DFT results

AlGa3P4 [P-43m], Ta at an interstitial site, an ordered alloy / DFT-r2SCAN (remark: the spin is unsure; a lower state may be missing) / number of unpaired electrons in the +4 charge state 1 / number of unpaired electrons in the +2 charge state 3 / number of unpaired electrons in the +1 charge state 2 / number of unpaired electrons in the 0 charge state 1 / number of unpaired electrons in the -1 charge state 0.0 / Ta site-projected magnetic moment inside the PAW augmentation sphere, defect charge +4 0.35 μ_B
InAl3As4 [P-43m], Au on In's site, an ordered alloy / DFT-r2SCAN (remark: the spin is unsure) / number of unpaired electrons in the -1 charge state 1 / number of unpaired electrons in the -2 charge state 0.0 / Au site-projected magnetic moment inside the PAW augmentation sphere, defect charge -1 0.18 μ_B